Simulation summary

In2Zr6N3S6 (R-3), (0001) surface | r2SCAN | surface energy 0.07 J/m2
orthorhombic LaSiN₂ (Cmce) | r2SCAN | bulk modulus 136 GPa
monoclinic AlPt₈ (C2/m) | RPBE | adsorption energy of H by RPBE -0.38 eV | adsorption energy of OH by RPBE 0.17 eV | adsorption energy of H less that of OH by RPBE -0.55 eV
Tb6PtBr10 (P-1) | r2SCAN+rVV10 (remark: 4f moments left out) | net magnetic moment 0.00 μB/atom